We ran r2SCAN on Ba2MgMoO6 in Fm-3m and found that its ΔH$_{f}$ is -2.90 eV atom⁻¹.

We ran r2SCAN+rVV10 on Rb2TiO3 in Cmcm and found that its ΔH$_{f}$ is -2.68 eV atom⁻¹.

We ran r2SCAN on MgGa$_{2}$SiN$_{4}$ in I-42m and found that its ΔH$_{f}$ is -0.98 eV atom⁻¹.

When CuAlTeS in Cc is calculated with HSE06+D3, the ΔH$_{f}$ is -0.65 eV atom⁻¹.

When Cd$_{2}$GeSiP$_{4}$ in I-4 is calculated with r2SCAN, the ΔH$_{f}$ is -0.23 eV atom⁻¹.

When Ti$_{3}$AuO in Pm-3m is calculated with PBEsol, the ΔH$_{f}$ is -1.40 eV atom⁻¹.

When Zr4Ni2N in Fd-3m is calculated with r2SCAN, the ΔH$_{f}$ is -0.84 eV atom⁻¹.

When hexagonal TaSi$_{2}$ (ISPIN = 1) is calculated with r2SCAN, the ΔH$_{f}$ is -0.45 eV atom⁻¹. Experiment gives TaSi2 (P6222) a formation enthalpy of -116 kJ/mol (298 K).